formula & system & functional & remark & q_Bader of the reacting Ir atom at the transition state [e] & q_Bader of the reacting C atom at the transition state [e] \\
\hline
OH-terminated amorphous SiO2 (4.1 OH nm⁻²) & reaction O-H* + Ir(MeCp)(chd) → O-Ir(MeCp)(chd·H)* (Ir(MeCp)(chd) = (1,3-cyclohexadiene)(methylcyclopentadienyl)iridium) at a full inhibitor layer of (dimethylamino)trimethylsilane (bound by SiMe3(NMe2) + H* → SiC3H9* + C2H7N; 2.8 per nm²), less one molecule per cell,, in-plane cell area 1.45 nm² & r²SCAN+rVV10 & one patch of a glass that a learned potential made; the slab has a lower form & 0.63 & -0.17 \\